Fe₅Ni (Cmmm, orthorhombic), (010) slab, 12.1 Å thick layer / PBE / vacuum work function: 4.73 eV
Mg₂SnSiN₄ (I4̄, tetragonal), (100) slab, 7.1 Å thick layer / PBEsol / vacuum work function: 5.42 eV
TiN (titanium mononitride), (110) slab, 7.4 Å thick layer / revPBE / vacuum work function: 2.63 eV; vs expt.: TiN (Fm-3m): work function 4.7 eV
TiNbO₄ (Cmmm, orthorhombic), (100) slab, 9.9 Å thick layer / PBEsol / vacuum work function: 4.78 eV
TiSiGe (P2/c, monoclinic), (001) slab, 6.3 Å thick layer / PBEsol / vacuum work function: 4.66 eV
LiZrNbCu (Pmm2, orthorhombic), (010) slab, 6.5 Å thick layer / LDA / vacuum work function: 3.70 eV
SrAg₂Si₂ (I4/mmm, tetragonal), (100) slab, 4.3 Å thick layer / LDA / vacuum work function: 3.90 eV
ZrTiSi₂ (Pmn2₁, orthorhombic), (100) slab, 5.5 Å thick layer / PBEsol / vacuum work function: 3.93 eV